DFT results

Task: estimate the Meep, on r2SCAN+rVV10 with the gap of HSE06 result for GaMg₂CuSe₄ [#121].
Answer: efficiency η of a metalens zone (λ = 633 nm) 62.9 %

Q: What does Meep, on r2SCAN with the gap of HSE06 give for ordered Ba₀.₅Ca₀.₅TiO₃ [#38]?
A: The efficiency η of a metalens zone (λ = 633 nm) is 33.6 %.